Within r2SCAN meta-GGA, an In atom (bonded to 6 O; 3.92 Å from the defect) (the higher in shift of 2 such) at interstitial H (charge -1; as H on metal; nearest metals Zn at 1.7 Å, In at 1.9 Å, In at 2.2 Å, In at 2.8 Å and In at 3.2 Å) in a-InGaZnO (In:Ga:Zn = 3:1:2) (remark: not checked against measurements; a learned potential made the glass; usually not the lowest form at this charge; without the cell's charged background, about 0.2 eV higher per unit of positive charge; with the core hole its sign may differ) is found to have an initial-state In 1s core-level shift (CLS) from the mean In binding energy in the defect-free film of 0.28 eV and an In 1s BE shift (initial state only, same atom, defective minus pristine) of 0.28 eV.
Within binary-encounter-Bethe (BEB) theory on G0W0 levels//ωB97X-D3(BJ), gaseous Sn(SiH3)4 (name: tetrakis(silyl)tin) (remark: not checked against measurements) is found to have a position of the maximum in the electron ionisation cross-section of 55 eV.
Within RPBE//rev-vdW-DF2, the surface reaction SiFI(a) → SiF(a) + I(a) on the Si termination of HfSi(210) (unit cell axes b < c < a) is found to have a forward activation barrier from the adsorbed reactant of 0.54 eV.
the protolytic elimination of HBr from SiBr4 + CH3CH2OH to form SiBr3OCH2CH3 in the gas phase was studied in ωB97X-D3(BJ), where its internuclear separation of the reacting Si–Br bond in the first reactant equals 2.18 angstrom, its first-reactant Mayer bond order for the Si–Br bond that undergoes reaction equals 1.26, its Hirshfeld atomic charge on silicon in reactant 1 equals 0.25 e, its H–O bond length (reacting bond, second reactant) equals 0.96 angstrom and its MBO of the reacting H–O bond in reactant 2 equals 0.98.
Within DD-r2SCAN, the chlorine-nitrogen pair (Cl_C–N_C) in 4H-silicon carbide (in its lowest form at each charge) (remark: not checked against measurements) is found to have a relaxation volume of the defect with charge 0 of 13.4 Å^3, a formation energy sensitivity to equibiaxial tensile strain in the (001) plane for the defect with charge 0, ∂E_form/∂ε of -385 meV/%, a strain sensitivity of the defect formation energy under [100] uniaxial tensile stress, signed minimum over orientations (q = 0) of -265 meV/% and a strain derivative of the defect formation energy for uniaxial stress along [100] (tensile strain positive), charge state 0, maximum over defect orientations of -85 meV/%.
Hf0.5Zr0.5O2:(Si,Ce) in the polar Pca2₁ phase, on 3.12% and 3.12% of cation sites respectively (stress-free, one quasi-random Hf15Zr15SiCeO64 cell, uniform polarization reversal with oxygen crossing the cation planes, through Pbcm) was studied in DFT-LDA (remark: not checked against measurements), where its barrier height for polarization switching equals 153.4 meV per formula unit, its total energy change on polarization reversal with the dopant configuration frozen equals 5.2 meV per formula unit and its c-axis spontaneous polarization, half the polarization change on switching equals 71.8 μC/cm².
The band of the O-H stretch of weakly hydrogen-bonded OH bonded to Hf (one mode per cell) at the reacting site after the step O-H* + RuCp2 → O-Ru(C5H5)* + CpH on hydroxylated monoclinic HfO2(-111) slab carrying 2.3 bridging and 2.3 terminal OH groups per square nanometer (1.3 nm² cell) was studied in rev-vdW-DF2 (remark: not checked against measurements; the product may have lower forms), where its out-of-plane IR intensity per cell equals 10 km/mol.
An O atom (in C3H9O4Si; bonded to 2 O) of the adsorbed product of the step O-SiHMe(OEt)* + O3 → O-SiH(OEt)(OOOMe)* (earlier: SiHMe(OEt)2 binds at O-H and loses OEt as EtOH) on α-cristobalite SiO2(101) surface with 4.9 single silanol groups per nm² (coverage 0.61 per nm²) was studied in r2SCAN on r2SCAN+rVV10 geometries (remark: the product may have lower forms; less sure, as electrons probably drifted into a level that the hole pulls down), where its O Bader charge (core-hole state, incl. hole charge) equals 0.01 e and its adsorbate's uptake of Bader electrons in response to core ionisation (overstates the charge transfer) equals 0.08.
Within DFT (PBEsol), S diffusion along the [1-100] symmetric tilt boundary with a (11-21) boundary plane in hcp Ru (remark: the same calculation in r2SCAN missed its lab check) is found to have a migration barrier of the S_Ru–V_Ru complex in the [1-100] direction of 1.67 eV, a migration barrier of the S_Ru–V_Ru complex in the [11-2-6] direction of 1.80 eV, a S interstitial(cy) migration barrier along [1-100] of 0.85 eV and a S interstitial(cy) migration barrier along [11-2-6] of 1.07 eV.
A Cl atom (bonded to W, and to Al of the surface; one of 2 alike) of intact adsorbed WOCl4 on bare α-Al2O3(0001) (coverage 0.73 per nm²) was studied in PBEsol ΔSCF on r2SCAN+rVV10 geometries (remark: not checked against measurements; partly dissociated, with a bond stretched by over 18%; at best metastable, as a reacted form is lower; a bond of the surface opens), where its Cl 2p3/2 binding energy shift relative to Cl bonded to W in gas-phase WOCl4 equals -1.33 eV.
Within DFT (PBEsol), non-crystalline Ti60B15N25 (melt-quenched) (remark: some light atoms bonded to each other; a learned potential made the glass) is found to have a mass-to-volume ratio m/V of 4.78 g cm⁻³.
Within harmonic transition-state theory on rev-vdW-DF2, *SiIOCH(CH3)2 → *SiOCH(CH3)2 + *I on the Si/Ti-terminated Ti5Si3(0001) facet (remark: this method missed its lab check on barriers; the program warned about an electronic state) is found to have a log10(kf/s⁻¹) at 200 °C of 4.2, a log10(kf/s⁻¹) at 300 °C of 5.7, a log10(kf/s⁻¹) at 400 °C of 6.7 and a lg(k_rev/s⁻¹) at 300 °C, site-normalised, unit coverages of -1.8.
a free-standing (001) film of 6 cation layers cut from polar orthorhombic (Pca21) Hf0.5Zr0.5O2 (polar axis c, Hf and Zr in alternate planes, 1×2 cell, with 2 × (OH⁻ added on the positive face and H⁺ added on the negative face), doped with 2 Sm for Hf and 1 O vacancy per 53 Å² cell, dopants in the middle layers) was studied in r2SCAN+rVV10 (remark: not checked against measurements; the doped film is only metastable; sensitive to the arrangement of H; the k-mesh can miss a band edge; 4f levels left out), where its ionization potential of the positively poled surface equals 6.80 eV, its VBM depth below the vacuum level of the negative polar face equals 6.98 eV, its E_vac − E_CBM at the positive polar face equals 2.66 eV, its electron affinity (EA) on the face with negative polarisation charge equals 2.84 eV and its computed E_gap (counting any surface states) equals 4.1 eV.
Cleavage fracture on a (111) plane decorated with Ir_Rh substitutional defects in Rh (metallic rhodium) in #225 (4.0 Ir per nm² or 1 per 4 primitive cells of the plane, neutral cell, cut between atomic planes 2.19 Å apart, with Ir on the relaxed surface after cleaving) was studied in r2SCAN meta-GGA, where its E_vac − EF (of the face with Ir) equals 5.2 eV.
An O atom (neighbours Ga at 1.84 Å (which has 4 O), Ga at 1.87 Å (3 O), Zn at 1.94 Å (5 O); 3.18 Å from the defect) at an O vacancy holding one H (charge 0; as H on metal; the missing O was bonded to 1 Ga and 3 Zn; nearest metals Zn at 1.7 Å, Zn at 1.9 Å, Ga at 2.1 Å, Zn at 2.2 Å and In at 3.4 Å) in non-crystalline InGaZnO4 was studied in HSE06 on r2SCAN geometries (remark: a learned potential made the glass; it may ionize in a larger cell; this form is never the stable one in HSE06), where its site-projected s spin magnetisation (PAW sphere) equals 0.005 electrons and its p-projected spin density integrated over the atomic PAW sphere equals 0.058 electrons.
Within ωB97M-V/C-PCM//B3LYP-D4, Ti(NH2)3-NHTi(NH2)3, a cluster model of N-rich titanium nitride, undergoing aqueous Ti-N bond cleavage by H3PO4 (3 further explicit waters, etchant at 1 mol/L, a path on which the metal first binds the new group) (remark: this method missed its lab check; includes the metal's uptake of water; the metal may hold too few waters; forms with a further bridge, which can be much lower, were left out) is found to have a ΔG of the reactant complex vs. separated reactants (25 °C) of -414.5 kJ mol⁻¹, a free energy of the Ti–O bond-forming transition state TS1 relative to the isolated reactants at 25 °C of -413.3 kJ mol⁻¹, a free energy at 25 °C of the intermediate with the bond unbroken and a new non-aqua ligand on the metal centre, relative to the isolated reactants of -485.5 kJ mol⁻¹ and a G(TS2) − G(separated reactants), Ti–O forming, Ti–N breaking, 25 °C of -437.5 kJ mol⁻¹.
Within TASK, a near-interface V_N in a pseudomorphic Al0.5Ga0.5N/GaN(0001) heterostructure (6.1 Å into the GaN from interface 2, the N face, (000-1), of GaN against Al0.5Ga0.5N, at a site bonded to 4 Ga) (remark: one site in one model; the same calculation in HSE06 missed its lab check) is found to have a U_eff (q = +2) of -0.18 eV, a U_eff (q = +1) of 2.80 eV and a U_eff (q = 0) of 0.04 eV.
Vanadium on the silicon site in sinoite (disilicon dinitride oxide) (net spin 0 μB at charge +1 and 1 μB at charge 0) was studied in HISS (remark: this method missed its lab check), where its ε(+/0) − Ev equals 1.66 eV and its Ec − ε(+/0) equals 5.77 eV.
lanthanum-doped HfO2 in the polar Pca2_1 phase, La on 6.25% of cation sites with compensating V_O on 1.56% of O sites ((111) film at -1% biaxial strain, one quasi-random Hf30La2O63 cell, uniform polarization reversal through the tetragonal structure) was studied in r2SCAN+rVV10 (remark: the tetragonal structure is distorted), where its saddle-point volume per cation site equals 33.95 Å^3 and its computed E_gap (at the transition state) equals 4.2 eV.
O interstitial near the interface of SiO2 and Si0.5Ge0.5(001) strained to Si (2.4 Å into the amorphous SiO2 from interface 1, bonded to 2 Si at charge 0, bonded to 2 Si at charge -2) was studied in HISS (remark: one site in one model; includes a wider rearrangement of the stack; the defect moves or rebonds away from this site; not converged with the cell's size; its depth differs with its charge; the same calculation in HSE06 missed its lab check), where its U_eff (q = -1) equals -1.08 eV.
Cd on Ga's site next to Zn on Ga's site in wurtzite GaN in P63mc (charge 0, spin 1, about C1 symmetry, nucleus: Zn with 4 N at 2.00 to 2.02 Å, part of the defect, 2.02 Å from the atom with the most spin) was studied in r2SCAN on HSE06 geometries, where its ⁶⁷Zn electric quadrupole coupling e²qQ/h equals 17.0 MHz and its Voronoi atomic spin population ρ equals 0.043 electrons.
Within r2SCAN+rVV10, the etch step (*Si)Si(OH)3 + H2O(g) + H2O(g) → *SiH + H2O(g) + Si(OH)4(g) (H2O breaking the last Si-Si back bond, with a second H2O as the proton's relay; once the site has reacted with 2 H2O) on (110) surface of silicon with every outermost atom terminated by a single hydrogen atom (1.25 nm² cell) (remark: may include the relief of strain in an etched pit) is found to have a newly formed Si–H bond distance in the product state of 1.49 angstrom.
An O atom (bonded to 1 Ga and 3 Zn; 2.85 Å from the defect) at an O vacancy with one H 3.4 Å away (charge -1; as H on metal; the missing O was bonded to 1 Ga and 2 Zn; the metals nearest to the vacant site are Zn at 1.6 Å, Zn at 1.7 Å, Zn at 2.1 Å, Zn at 2.2 Å and Zn at 3.3 Å) in a-InGaZnO (In:Ga:Zn = 1:1:4) was studied in r2SCAN meta-GGA (remark: not checked against measurements; a learned potential made the glass; it may ionize in a larger cell; metals trap two of the electrons, and in HSE06 such forms are almost never as stable as charge +1; includes a lasting rearrangement of the glass; without the cell's charged background, about 0.2 eV higher per unit of positive charge; with the core hole its sign may differ), where its initial-state O 1s core-level shift (CLS) from the mean O binding energy in the defect-free film equals -0.34 eV and its O 1s BE shift (initial state only, same atom, defective minus pristine) equals 0.04 eV.
CH3 on Ir(211) at an initial Cp coverage of 1.6 nm⁻² (1.82 nm² cell) was studied in optB88-vdW//rev-vdW-DF2 (remark: the same calculation in rev-vdW-DF2 missed its lab check on clean surfaces), where its energy of adsorption (negative = exothermic) equals -2.49 eV.